Calculated properties

## substitutionally As-doped HfS₂ (P-3m1, 1.04% of S sites, 3.1×10²⁰ cm⁻³), bulk layered crystal, periodic array of neutral dopants, at the undoped r2SCAN+rVV10 lattice, no spin-orbit coupling
TASK on r2SCAN+rVV10 geometries results
remark: not checked against measurements
CBM weight on As: 0.1 %
conduction band edge spin splitting (minority minus majority): 0.004 eV